DFT results

According to HSE06 on r2SCAN geometries, an In atom (neighbours O at 2.05, 2.11, 2.11, 2.21 and 2.38 Å; nearest metal Ga at 3.02 Å; 2.8 Å from the defect) at an O vacancy holding one H (charge 0; as H on metal; the missing O was bonded to 3 In and 1 Zn; nearest metals In at 2.1 Å, Zn at 2.3 Å, In at 2.5 Å, In at 2.8 Å and Ga at 3.0 Å) in amorphous InGaZnO4 (remark: not checked against measurements; a learned potential made the glass; this method's Ga and In couplings were 30 to 70% too small in two measured radicals; the isotropic part lacks core polarization; this form is never the stable one in HSE06) has an isotropic part of the ¹¹⁵In hyperfine tensor of 130 MHz, a ¹¹⁵In A-tensor principal value (smallest by absolute value) of 126 MHz, a ¹¹⁵In HFCC (intermediate-magnitude principal component) of 127 MHz and a strongest principal hyperfine coupling to the indium-115 nucleus of 136 MHz. At the HSE06 on r2SCAN geometries level, an In atom (neighbours O at 2.10, 2.11, 2.12, 2.16 and 2.20 Å; nearest metal Zn at 3.03 Å; 5.16 Å from the defect) at an O vacancy (charge +1; the missing O was bonded to 1 In, 1 Ga and 2 Zn; nearest metals Ga at 1.8 Å, Zn at 2.0 Å, In at 2.5 Å, Zn at 2.6 Å and Ga at 3.2 Å) in amorphous In-Ga-Zn-O (In:Ga:Zn = 1:1:4) (remark: not checked against measurements; a learned potential made the glass; this method's Ga and In couplings were 30 to 70% too small in two measured radicals; the isotropic part lacks core polarization; this form is never the stable one in HSE06) shows an isotropic part of the ¹¹⁵In hyperfine tensor of 32.7 MHz, a ¹¹⁵In A-tensor principal value (smallest by absolute value) of 31.5 MHz, a ¹¹⁵In HFCC (intermediate-magnitude principal component) of 31.7 MHz and a strongest principal hyperfine coupling to the indium-115 nucleus of 34.9 MHz. According to HSE06 on r2SCAN geometries, an In atom (neighbours O at 2.11, 2.13, 2.14, 2.17 and 2.30 Å; nearest metal In at 3.19 Å; 4.36 Å from the defect) at an O vacancy (charge +1; the missing O was bonded to 2 In and 1 Ga; nearest metals In at 1.7 Å, Ga at 2.0 Å, In at 2.3 Å, In at 3.0 Å and In at 3.4 Å) in amorphous In-Ga-Zn-O (In:Ga:Zn = 3:1:1) (remark: not checked against measurements; a learned potential made the glass; it may ionize in a larger cell; this method's Ga and In couplings were 30 to 70% too small in two measured radicals; the isotropic part lacks core polarization; this form is never the stable one in HSE06) has an isotropic part of the ¹¹⁵In hyperfine tensor of 103 MHz, a ¹¹⁵In A-tensor principal value (smallest by absolute value) of 101 MHz, a ¹¹⁵In HFCC (intermediate-magnitude principal component) of 101 MHz and a strongest principal hyperfine coupling to the indium-115 nucleus of 108 MHz. At the HSE06 on r2SCAN geometries level, an In atom (neighbours O at 2.12, 2.15, 2.19, 2.26 and 2.32 Å; nearest metal Zn at 3.04 Å; 2.18 Å from the defect) with the most spin in its sphere at an O vacancy (charge +1; the missing O was bonded to 2 In and 3 Zn; nearest metals Zn at 1.9 Å, In at 2.2 Å, Zn at 2.4 Å, Zn at 2.6 Å and In at 2.6 Å) in amorphous In-Zn oxide (In:Zn = 1:1) (remark: not checked against measurements; a learned potential made the glass; it may ionize in a larger cell; this method's Ga and In couplings were 30 to 70% too small in two measured radicals; the isotropic part lacks core polarization; this form is never the stable one in HSE06) shows an isotropic part of the ¹¹⁵In hyperfine tensor of 1919 MHz, a ¹¹⁵In A-tensor principal value (smallest by absolute value) of 1856 MHz, a ¹¹⁵In HFCC (intermediate-magnitude principal component) of 1858 MHz and a strongest principal hyperfine coupling to the indium-115 nucleus of 2043 MHz. At the LAK on r2SCAN geometries level, an In atom (neighbours O at 2.10, 2.12, 2.18, 2.24, 2.26 and 2.44 Å; nearest metal Ga at 3.06 Å; 4.8 Å from the defect) at an O vacancy holding one H (charge 0; as H on metal; the missing O was bonded to 1 In and 2 Ga; nearest metals In at 1.6 Å, Ga at 2.0 Å, Ga at 2.7 Å, Ga at 3.5 Å and In at 3.7 Å) in amorphous In-Ga oxide (In:Ga = 1:1) (remark: not checked against measurements; a learned potential made the glass; the isotropic part lacks core polarization; this form is never the stable one in HSE06) shows an isotropic part of the ¹¹⁵In hyperfine tensor of 39.2 MHz, a ¹¹⁵In A-tensor principal value (smallest by absolute value) of 36.5 MHz, a ¹¹⁵In HFCC (intermediate-magnitude principal component) of 37.2 MHz and a strongest principal hyperfine coupling to the indium-115 nucleus of 43.8 MHz. At the LAK on r2SCAN geometries level, an In atom (neighbours O at 2.17, 2.23, 2.23, 2.26, 2.27, 2.28 and 2.42 Å; nearest metal Ga at 3.07 Å; 4.16 Å from the defect) at an O vacancy (charge +1; the missing O was bonded to 1 In, 1 Ga and 1 Zn; nearest metals Zn at 1.8 Å, In at 1.9 Å, Ga at 2.4 Å, Zn at 3.0 Å and In at 3.3 Å) in amorphous In-Ga-Zn-O (In:Ga:Zn = 2:1:2) (remark: not checked against measurements; a learned potential made the glass; the isotropic part lacks core polarization; this form is never the stable one in HSE06) shows an isotropic part of the ¹¹⁵In hyperfine tensor of 42.3 MHz, a ¹¹⁵In A-tensor principal value (smallest by absolute value) of 41.1 MHz, a ¹¹⁵In HFCC (intermediate-magnitude principal component) of 41.2 MHz and a strongest principal hyperfine coupling to the indium-115 nucleus of 44.7 MHz. At the HSE06 on r2SCAN geometries level, an In atom (neighbours O at 2.13, 2.15, 2.15, 2.18, 2.25 and 2.35 Å; nearest metal Ga at 3.07 Å; 4.85 Å from the defect) at an O vacancy (charge +1; the missing O was bonded to 2 In and 1 Ga; nearest metals Ga at 1.7 Å, In at 2.0 Å, In at 2.3 Å, Ga at 3.4 Å and Ga at 3.4 Å) in indium gallium oxide (amorphous, 1 In per 2 Ga) (remark: not checked against measurements; a learned potential made the glass; this method's Ga and In couplings were 30 to 70% too small in two measured radicals; the isotropic part lacks core polarization; this form is never the stable one in HSE06) shows an isotropic part of the ¹¹⁵In hyperfine tensor of 107 MHz, a ¹¹⁵In A-tensor principal value (smallest by absolute value) of 102 MHz, a ¹¹⁵In HFCC (intermediate-magnitude principal component) of 103 MHz and a strongest principal hyperfine coupling to the indium-115 nucleus of 117 MHz. According to HSE06 on r2SCAN geometries, an In atom (neighbours O at 2.05, 2.10, 2.13, 2.16, 2.28 and 2.51 Å; nearest metal Ga at 2.81 Å; 4.12 Å from the defect) at interstitial H (charge 0; as unbonded H; nearest metals Zn at 2.3 Å, Ga at 2.5 Å, Zn at 2.7 Å, Ga at 2.7 Å and In at 2.7 Å) in amorphous In-Ga-Zn oxide (In:Ga:Zn = 1:2:1) (remark: a learned potential made the glass; this method's Ga and In couplings were 30 to 70% too small in two measured radicals; the isotropic part lacks core polarization; this form is never the stable one in HSE06) has an isotropic part of the ¹¹⁵In hyperfine tensor of 122 MHz, a ¹¹⁵In A-tensor principal value (smallest by absolute value) of 114 MHz, a ¹¹⁵In HFCC (intermediate-magnitude principal component) of 114 MHz and a strongest principal hyperfine coupling to the indium-115 nucleus of 139 MHz. According to HSE06 on r2SCAN geometries, an In atom (neighbours O at 2.03, 2.09, 2.13 and 2.19 Å; nearest metal In at 3.05 Å; 2.3 Å from the defect) at an O vacancy (charge +1; the missing O was bonded to 2 In and 2 Zn; nearest metals Zn at 2.0 Å, In at 2.1 Å, In at 2.3 Å, Zn at 2.4 Å and In at 3.2 Å) in amorphous In-Ga-Zn oxide (In:Ga:Zn = 1:1:2) (remark: not checked against measurements; a learned potential made the glass; this method's Ga and In couplings were 30 to 70% too small in two measured radicals; the isotropic part lacks core polarization; this form is never the stable one in HSE06) has an isotropic part of the ¹¹⁵In hyperfine tensor of 493 MHz, a ¹¹⁵In A-tensor principal value (smallest by absolute value) of 477 MHz, a ¹¹⁵In HFCC (intermediate-magnitude principal component) of 482 MHz and a strongest principal hyperfine coupling to the indium-115 nucleus of 520 MHz. According to HSE06 on r2SCAN geometries, an In atom (neighbours O at 2.12, 2.13, 2.17 and 2.26 Å; nearest metal In at 3.26 Å; 1.82 Å from the defect) with the most spin in its sphere at an O vacancy (charge +1; the missing O was bonded to 2 In and 1 Ga; nearest metals In at 1.8 Å, In at 2.1 Å, Ga at 2.6 Å, Ga at 3.2 Å and Ga at 3.4 Å) in amorphous In-Ga oxide (In:Ga = 2:1) (remark: not checked against measurements; a learned potential made the glass; this method's Ga and In couplings were 30 to 70% too small in two measured radicals; the isotropic part lacks core polarization; this form is never the stable one in HSE06) has an isotropic part of the ¹¹⁵In hyperfine tensor of 4386 MHz, a ¹¹⁵In A-tensor principal value (smallest by absolute value) of 4285 MHz, a ¹¹⁵In HFCC (intermediate-magnitude principal component) of 4289 MHz and a strongest principal hyperfine coupling to the indium-115 nucleus of 4584 MHz. At the LAK on r2SCAN geometries level, an In atom (neighbours O at 2.09, 2.12, 2.18, 2.23 and 2.28 Å; nearest metal Ga at 3.13 Å; 6.49 Å from the defect) at an O vacancy holding one H (charge 0; as H on metal; the missing O was bonded to 3 Ga; nearest metals Ga at 1.7 Å, Ga at 1.8 Å, Ga at 2.2 Å, Ga at 3.4 Å and Ga at 3.5 Å) in indium gallium oxide (amorphous, 1 In per 5 Ga) (remark: not checked against measurements; a learned potential made the glass; it may ionize in a larger cell; the isotropic part lacks core polarization; this form is never the stable one in HSE06) shows an isotropic part of the ¹¹⁵In hyperfine tensor of 171 MHz, a ¹¹⁵In A-tensor principal value (smallest by absolute value) of 170 MHz, a ¹¹⁵In HFCC (intermediate-magnitude principal component) of 170 MHz and a strongest principal hyperfine coupling to the indium-115 nucleus of 173 MHz. According to HSE06 on r2SCAN geometries, an In atom (neighbours O at 2.08, 2.09, 2.09, 2.19 and 2.26 Å; nearest metal In at 3.14 Å; 4.9 Å from the defect) at an O vacancy (charge +1; the missing O was bonded to 2 In and 1 Ga; nearest metals Ga at 1.7 Å, In at 2.1 Å, In at 2.4 Å, Ga at 3.4 Å and Zn at 3.5 Å) in amorphous In-Ga-Zn-O (In:Ga:Zn = 3:1:2) (remark: not checked against measurements; a learned potential made the glass; this method's Ga and In couplings were 30 to 70% too small in two measured radicals; the isotropic part lacks core polarization; this form is never the stable one in HSE06) has an isotropic part of the ¹¹⁵In hyperfine tensor of 124 MHz, a ¹¹⁵In A-tensor principal value (smallest by absolute value) of 119 MHz, a ¹¹⁵In HFCC (intermediate-magnitude principal component) of 119 MHz and a strongest principal hyperfine coupling to the indium-115 nucleus of 133 MHz. At the LAK on r2SCAN geometries level, an In atom (neighbours O at 2.00, 2.09, 2.19, 2.22 and 2.25 Å; nearest metal Zn at 3.02 Å; 3.99 Å from the defect) at interstitial H (charge 0; as H on metal; nearest metals Zn at 1.8 Å, Zn at 1.8 Å, Zn at 2.1 Å, Zn at 2.4 Å and Ga at 3.0 Å) in amorphous In-Ga-Zn-O (In:Ga:Zn = 1:3:6) (remark: a learned potential made the glass; the structure isn't a minimum in HSE06; the isotropic part lacks core polarization; this form is never the stable one in HSE06) shows an isotropic part of the ¹¹⁵In hyperfine tensor of -43.9 MHz, a ¹¹⁵In A-tensor principal value (smallest by absolute value) of -42.3 MHz, a ¹¹⁵In HFCC (intermediate-magnitude principal component) of -44.1 MHz and a strongest principal hyperfine coupling to the indium-115 nucleus of -45.1 MHz.